Calculated properties

* monoclinic HfO2 (P21/c), Sn on Hf's site next to W on Hf's site, charge 0, spin 1, about C1 symmetry, nucleus: Hf with 7 O at 2.05 to 2.25 Å, 3.42 Å from the atom with the most spin: r²SCAN on HSE06 geometries local spin population from Voronoi analysis 0.006 electrons
* 4H-SiC (P63mc), S on C's site next to a vacancy of Si, 4H polytype, charge 0, spin 1, on the hexagonal site of C and the hexagonal site of Si, about Cs symmetry, nucleus: Si with 4 C at 1.83 to 1.90 Å, 1.83 Å from the atom with the most spin, mean of 2 alike: PBEsol on HSE06 geometries local spin population from Voronoi analysis 0.006 electrons